Computed values

With PBEsol, we obtain for MgZn4Te2Se3 (Cm) a Voigt–Reuss–Hill shear modulus of 22.90 GPa, a VRH Young's modulus of 60.24 GPa, an isotropic Poisson ratio (VRH) of 0.315, a longitudinal acoustic velocity (polycrystalline average) of 4.077 km s⁻¹ and a speed of sound (shear waves, polycrystal) of 2.118 km s⁻¹.
With HSE06, we obtain for Al4SbPBi2 (I-4) a theoretical lowest direct bandgap of 1.219 eV and a hole effective mass (harmonic mean over directions) of 0.203 m₀.
Calculations on SrRh2Zn (R-3m) with SevenNet-l3i5 (machine-learned potential) yield a Voigt–Reuss–Hill shear modulus of 18.67 GPa, a VRH Young's modulus of 51.11 GPa, an elastic tensor component C11 of 174.3 GPa, an elastic tensor component C12 of 107.5 GPa, an elastic tensor component C13 of 1.99 GPa and an elastic tensor component C33 of 90.42 GPa.
Calculations on ZrCoBi (F-43m) with HSE06 yield a theoretical E_gap of 1.3 eV.